formula  case  functional  remark  mean internuclear distance r of the bonds taking part in the stretch [Å]  axial component of the bond's Cartesian interatomic force constant [eV/Å²]  fraction of the band's vibrational character from the assigned motion [%]
α-cristobalite SiO₂(101) slab bearing 4.9 single silanols (≡Si-OH) per square nanometer of surface  band of the Si-O stretch of O bonded to Si and Sn (mixed with the Sn-O stretch of O bonded to Si and Sn; one mode per cell) at the reacting site after the step O-SiMe3* + Sn(NMe2)4 → O-Sn(NMe2)3* + SiMe3(NMe2) (earlier: SiMe3(NMe2) binds at O-H and loses NMe2 as HNMe2), lateral cell size 1.6 nm²  r²SCAN+rVV10  the product may have lower forms  1.599  29.0  65